Computed values

compound & system & theory & remark & energy change of the surface reaction, each species adsorbed on its own [eV] \\
\hline
reaction Ru(Me-amd)2(CO)2* + O* → Ru(Me-amd)2(CO)* + CO2* on Ru(10-11) & Me-amd: N,N'-dimethylacetamidinate & optB88-vdW//rev-vdW-DF2 & this method puts whole depositions too far uphill & 0.40 \\
Langmuir–Hinshelwood step MoF$_{5}$* + BH$_{2}$* → MoF$_{4}$* + BH$_{2}$F* on Mo(110) & - & RPBE//rev-vdW-DF2 & this method puts whole depositions too far uphill & -0.25 \\